Computed values

GaSi2PO2N4 (P1), temperature: 300
functional: DFT-r2SCAN
lattice thermal conductivity along the most conductive direction at 300 K (BTE, r2SCAN): 50.52 W/m·K
κ_L (avg., isotopically pure, 300 K, r2SCAN-BTE): 46.35 W/m·K
4-phonon to total scattering rate ratio for heat-carrying modes (phonon BTE, r2SCAN, 300 K): 7.5 %
mean free path above which phonons carry half of the heat at 300 K (Boltzmann transport, r²SCAN): 386.5 nm
κ_lat along the a axis at 300 K from the phonon Boltzmann equation in r2SCAN: 43.46 W/m·K
κ_L along b at 300 K (r2SCAN, phonon BTE): 39.70 W/m·K

WO2 (tungsten oxide) (P6_3/mmc, hexagonal), temperature: 300
functional: r²SCAN+rVV10
lattice thermal conductivity along the most conductive direction at 300 K (BTE, r2SCAN): 266.52 W/m·K
κ_L (avg., isotopically pure, 300 K, r2SCAN-BTE): 191.43 W/m·K
4-phonon to total scattering rate ratio for heat-carrying modes (phonon BTE, r2SCAN, 300 K): 1.9 %
mean free path above which phonons carry half of the heat at 300 K (Boltzmann transport, r²SCAN): 233.4 nm
κ_lat along the a axis at 300 K from the phonon Boltzmann equation in r2SCAN: 266.52 W/m·K
κ_L along b at 300 K (r2SCAN, phonon BTE): 266.52 W/m·K

NaBiTeSe (R3m, rhombohedral), temperature: 300
functional: DFT-r2SCAN
lattice thermal conductivity along the most conductive direction at 300 K (BTE, r2SCAN): 1.21 W/m·K
κ_L (avg., isotopically pure, 300 K, r2SCAN-BTE): 1.01 W/m·K
4-phonon to total scattering rate ratio for heat-carrying modes (phonon BTE, r2SCAN, 300 K): 12.3 %
mean free path above which phonons carry half of the heat at 300 K (Boltzmann transport, r²SCAN): 7.6 nm
κ_lat along the a axis at 300 K from the phonon Boltzmann equation in r2SCAN: 1.21 W/m·K
κ_L along b at 300 K (r2SCAN, phonon BTE): 1.21 W/m·K

kesterite-type Cu2MgSnSe4
functional: DFT-r2SCAN
lattice thermal conductivity along the most conductive direction at 300 K (BTE, r2SCAN): 4.71 W/m·K

triclinic ZnMoO4, temperature: 300
functional: DFT-r2SCAN
lattice thermal conductivity along the most conductive direction at 300 K (BTE, r2SCAN): 1.37 W/m·K
κ_L (avg., isotopically pure, 300 K, r2SCAN-BTE): 1.28 W/m·K
4-phonon to total scattering rate ratio for heat-carrying modes (phonon BTE, r2SCAN, 300 K): 26.2 %
mean free path above which phonons carry half of the heat at 300 K (Boltzmann transport, r²SCAN): 13.4 nm
κ_lat along the a axis at 300 K from the phonon Boltzmann equation in r2SCAN: 1.33 W/m·K
κ_L along b at 300 K (r2SCAN, phonon BTE): 1.29 W/m·K

Sc3RhO6 (scandium rhodium oxide) (R-3, rhombohedral), temperature: 300
functional: DFT-r2SCAN
lattice thermal conductivity along the most conductive direction at 300 K (BTE, r2SCAN): 16.71 W/m·K
κ_L (avg., isotopically pure, 300 K, r2SCAN-BTE): 16.35 W/m·K
4-phonon to total scattering rate ratio for heat-carrying modes (phonon BTE, r2SCAN, 300 K): 2.4 %
mean free path above which phonons carry half of the heat at 300 K (Boltzmann transport, r²SCAN): 71.9 nm
κ_lat along the a axis at 300 K from the phonon Boltzmann equation in r2SCAN: 16.71 W/m·K
κ_L along b at 300 K (r2SCAN, phonon BTE): 16.71 W/m·K

BaCeAs2 (barium cerium arsenide) (R-3m, rhombohedral), temperature: 300
functional: r²SCAN+rVV10
lattice thermal conductivity along the most conductive direction at 300 K (BTE, r2SCAN): 9.02 W/m·K
κ_L (avg., isotopically pure, 300 K, r2SCAN-BTE): 8.74 W/m·K
4-phonon to total scattering rate ratio for heat-carrying modes (phonon BTE, r2SCAN, 300 K): 10.6 %
mean free path above which phonons carry half of the heat at 300 K (Boltzmann transport, r²SCAN): 34.4 nm
κ_lat along the a axis at 300 K from the phonon Boltzmann equation in r2SCAN: 9.02 W/m·K
κ_L along b at 300 K (r2SCAN, phonon BTE): 9.02 W/m·K

kesterite Cu2ZnGeS4 (I-4, tetragonal)
functional: DFT-r2SCAN
lattice thermal conductivity along the most conductive direction at 300 K (BTE, r2SCAN): 8.24 W/m·K

MgGa2O4 (P4122), temperature: 300
functional: DFT-r2SCAN
lattice thermal conductivity along the most conductive direction at 300 K (BTE, r2SCAN): 29.65 W/m·K
κ_L (avg., isotopically pure, 300 K, r2SCAN-BTE): 28.45 W/m·K
4-phonon to total scattering rate ratio for heat-carrying modes (phonon BTE, r2SCAN, 300 K): 2.4 %
mean free path above which phonons carry half of the heat at 300 K (Boltzmann transport, r²SCAN): 248.6 nm
κ_lat along the a axis at 300 K from the phonon Boltzmann equation in r2SCAN: 27.33 W/m·K
κ_L along b at 300 K (r2SCAN, phonon BTE): 27.33 W/m·K
experiment: MgGa2O4 (spinel, Fd-3m): thermal conductivity 16.26 W/(m K) (single crystal, 298 K)

ZrIBr (R3m), temperature: 300
functional: r²SCAN+rVV10
lattice thermal conductivity along the most conductive direction at 300 K (BTE, r2SCAN): 15.49 W/m·K
κ_L (avg., isotopically pure, 300 K, r2SCAN-BTE): 10.85 W/m·K
4-phonon to total scattering rate ratio for heat-carrying modes (phonon BTE, r2SCAN, 300 K): 4.0 %
mean free path above which phonons carry half of the heat at 300 K (Boltzmann transport, r²SCAN): 72.6 nm
κ_lat along the a axis at 300 K from the phonon Boltzmann equation in r2SCAN: 15.49 W/m·K
κ_L along b at 300 K (r2SCAN, phonon BTE): 15.49 W/m·K

YScO3 (yttrium scandium oxide) (Ibca, orthorhombic)
functional: DFT-r2SCAN
lattice thermal conductivity along the most conductive direction at 300 K (BTE, r2SCAN): 7.70 W/m·K

β-BeO
functional: DFT-r2SCAN
lattice thermal conductivity along the most conductive direction at 300 K (BTE, r2SCAN): 299.85 W/m·K

AgAuSiSe3 (Cc), temperature: 300
functional: r²SCAN+rVV10
lattice thermal conductivity along the most conductive direction at 300 K (BTE, r2SCAN): 0.93 W/m·K
κ_L (avg., isotopically pure, 300 K, r2SCAN-BTE): 0.69 W/m·K
4-phonon to total scattering rate ratio for heat-carrying modes (phonon BTE, r2SCAN, 300 K): 16.1 %
mean free path above which phonons carry half of the heat at 300 K (Boltzmann transport, r²SCAN): 24.9 nm
κ_lat along the a axis at 300 K from the phonon Boltzmann equation in r2SCAN: 0.44 W/m·K
κ_L along b at 300 K (r2SCAN, phonon BTE): 0.68 W/m·K

downeyite (SeO2)
functional: r²SCAN+rVV10
lattice thermal conductivity along the most conductive direction at 300 K (BTE, r2SCAN): 4.18 W/m·K

K2CdZn2GeTe6 (C2/c), temperature: 300
functional: DFT-r2SCAN
lattice thermal conductivity along the most conductive direction at 300 K (BTE, r2SCAN): 0.33 W/m·K
κ_L (avg., isotopically pure, 300 K, r2SCAN-BTE): 0.28 W/m·K
4-phonon to total scattering rate ratio for heat-carrying modes (phonon BTE, r2SCAN, 300 K): 21.5 %
mean free path above which phonons carry half of the heat at 300 K (Boltzmann transport, r²SCAN): 4.9 nm
κ_lat along the a axis at 300 K from the phonon Boltzmann equation in r2SCAN: 0.33 W/m·K
κ_L along b at 300 K (r2SCAN, phonon BTE): 0.32 W/m·K

InO (indium oxide) (I4/mmm, tetragonal)
functional: DFT-r2SCAN
lattice thermal conductivity along the most conductive direction at 300 K (BTE, r2SCAN): 25.16 W/m·K